Calculated properties

Task: estimate the DFT-PBE result for WMoCo6 (P-6m2) (at 10 GPa).
Answer: net spin moment 0.18 μ_B/atom

Task: estimate the DFT-PBEsol result for Sn₂Au₃Co₃ (P-6m2) (+3% biaxial strain in the (0001) plane).
Answer: net spin moment 0.39 μ_B/atom